Task: estimate the B3PW91 result for La₂Sn₂O₅Se₂ (I4/mmm, no. 139).
Answer: computed E_gap 1.06 eV

Task: estimate the GGA-PBEsol result for Sr₂Au₃AlPb₄ (P4̄m2, no. 115) (using the Sr₂Au₃AlGe₄ cell parameters).
Answer: computed E_gap 0.00 eV

Task: estimate the HSE result for CuTi2Sb3 (P-4m2) (+5.4% shear strain between [100] and [001]).
Answer: computed E_gap 0.00 eV

Q: What does DD-r2SCANH give for Al2STe2 (Imm2)?
A: The computed E_gap is 3.62 eV.

Task: estimate the r²SCAN result for Sc₄SiGeO₁₀ (I4̄m2, no. 119) ([110]–[001] shear strain: +4.5%).
Answer: computed E_gap 3.29 eV

Task: estimate the r²SCAN result for Zr₆Sn₃N₂ (C2/m, no. 12).
Answer: computed E_gap 0.00 eV

Q: What does GGA-PBEsol give for Y₂Pt₅P₂ (P4/mmm, no. 123)?
A: The computed E_gap is 0.00 eV.

Task: estimate the HSE06@PBE result for GaAl₅P₄Sb₂ (Cm, no. 8).
Answer: computed E_gap 1.26 eV